Computed values

tetragonal I3 K1 in I4/mmm, no. 139 / GGA-PBEsol / ΔEf: -0.84 eV/atom; vs observed: I3 K1 (phase not stated): formation enthalpy -78.4 kcal/mol (298 K)
HfP2S6 in Fdd2 / r²SCAN / ΔEf: -0.83 eV/atom
tetragonal As2 K1 Mn1 Ru1 in I-4m2, no. 119 / PET-OMat-S (machine-learned potential) / ΔEf: -0.38 eV/atom
orthorhombic ordered Ta₀.₅Nb₀.₅MoP₂ in Amm2, no. 38 / AM05 (remark: doubtful: it includes the strain energy of another functional's geometry) / ΔEf: -0.88 eV/atom